Computed values

Formula  Space group  Case  Method  Remark  Result
the gas-phase reaction SnH3(NHMe) → SnH2 + MeNH2  -  -  CCSD(T)//PBE0-D3(BJ)  not checked against measurements  one-step enthalpy of the transition state relative to the reactants at 298 K 191.2 kJ mol⁻¹
cyclo[C(CH2CH3)(SiH2)CHCHCHCH](a) → cyclo[C(CH2CH3)(SiH)CHCHCHCH](a) + H(a) step on a CoSi2(111) slab with Si termination  -  -  r2SCAN+rVV10//rev-vdW-DF2  not checked against measurements  reaction energy with each species adsorbed separately -0.39 eV
non-crystalline Al2O3 with 7.2 surface OH groups per square nanometer  -  Mo(CO)6 adsorbed on a full inhibitor layer of acetylacetone (enol) (bound by Hacac + OH* → C5H7O2* + H2O; 3.6 per nm²), less one molecule per cell,, in-plane cell area 1.11 nm², pressure of the gas 10 Pa  transition-state theory on ωB97M-V//r2SCAN+rVV10  not checked against measurements; one patch of a glass that a learned potential made; the slab has a lower form; with estimated vibrations  log10 of the equilibrium fractional coverage by the intact molecule at 250 °C, ignoring reactions -8.2
InGaZnO4 quenched into the amorphous state at 3 K ps⁻¹  -  Zn atom (bonded to 4 O; 3.62 Å from the defect) at an O vacancy (charge 0; the missing O was bonded to 2 Ga and 1 Zn; nearest metals Zn at 1.4 Å, Ga at 1.6 Å, Ga at 2.6 Å, Ga at 3.2 Å and Zn at 3.5 Å)  DFT (r2SCAN)  such values missed their lab check; a learned potential made the glass  QCC C_Q for Zn-67 9.5 MHz; asymmetry parameter η of the electric field gradient tensor 0.35
gas-phase reaction CoCp(CO)(NCMe) → CoCp(NCMe) + CO  -  NCMe: acetonitrile  a collision-limit estimate on ωB97M(2)//PBE0-D3(BJ)  not checked against measurements; far from the other functionals; a ground state's spin is unsure  upper limit of log10 k∞ (k∞ in s⁻¹) at 200 °C -9.7; upper limit of log10 k∞ (k∞ in s⁻¹) at 300 °C -4.8; upper limit of log10 k∞ (k∞ in s⁻¹) at 400 °C -1.4
cubic Y2O3  Ia-3, no. 206  nitrogen substitutional on oxygen next to an interstitial hydrogen atom, q = 0  DFT (r2SCAN)  such values missed their lab check, which had only other elements  initial-state shift in Y 3d core-electron binding energy (ΔCEBE) from its perfect-crystal value, for a single atom 2.3 Å from the defect center -0.18 eV; ΔEB(Y 3d) relative to the perfect crystal (initial state, mean of 2 atoms 2.4 Å from the defect centre) -0.12 eV; initial-state shift in Y 3d core-electron binding energy (ΔCEBE) from its perfect-crystal value, for a single atom 2.9 Å from the defect center 0.13 eV; initial-state shift in Y 3d core-electron binding energy (ΔCEBE) from its perfect-crystal value, for a single atom 3.5 Å from the defect center -0.01 eV; initial-state shift in Y 3d core-electron binding energy (ΔCEBE) from its perfect-crystal value, for a single atom 3.6 Å from the defect center 0.01 eV; initial-state shift in Y 3d core-electron binding energy (ΔCEBE) from its perfect-crystal value, for a single atom 3.7 Å from the defect center 0.03 eV
an O vacancy in amorphous In-Ga-Zn oxide (In:Ga:Zn = 3:2:1)  -  174-atom sample no. 5  HSE06 (relaxed in HSE06)  a learned potential made the glass; not checked against measurements  percolation barrier for migration, referenced to the deepest site, charge +2 1.31 eV
2H-MoS2  -  carbon substitutional on sulfur next to an interstitial hydrogen atom, 2H polytype, at the measured lattice, charge -1, C3v symmetry, local vibrational mode: the highest of 5, mainly a stretch of C-H  DFT (PBEsol)  -  harmonic frequency 2992 cm-1
Mo3Al  Pm-3n, no. 223  copper substitutional on molybdenum  RPBE  not checked against measurements  E_f − E_f,min for Cu sites, Mo-rich limit bounded by zero native defect formation energy 2.05 eV; E_f − E_f,min for Cu sites, Al-rich limit bounded by zero native defect formation energy 0.00 eV; formation energy above that of the most favorable Cu site, for chemical potentials at the middle of their allowed range 0.79 eV
gas-phase reaction TiCpCl3 → TiCpCl2 + Cl  -  -  rev-vdW-DF2//PBE0-D3(BJ)  not checked against measurements  ΔH_rxn at 298 K 388.9 kJ mol⁻¹
gaseous Al(CF3)Cl  -  name: chloro(trifluoromethyl)aluminium  CCSD(T)//ωB97X-D3(BJ)  not checked against measurements  vertical IE 8.90 eV; ionization energy (adiabatic, cation rearranged) 6.33 eV; VEA 2.00 eV; AEA 2.49 eV; vertical photodetachment energy of the anion 2.94 eV
α-cristobalite SiO2(101) with 4.9 single silanols per nm²  -  C atom (in C13H17Hf; bonded to 3 C and Hf; one of 2 alike) of the adsorbed product of the step O-H* + Hf(MeCp)2Me(OMe) → O-Hf(MeCp)2Me* + MeOH, coverage 0.61 per nm²  HSE06 ΔSCF on r2SCAN+rVV10 geometries  not checked against measurements; the product may have lower forms  core-level C 1s binding-energy shift (relative to C bonded to 3 C and Hf in gaseous Hf(MeCp)2Me(OMe)) 0.26 eV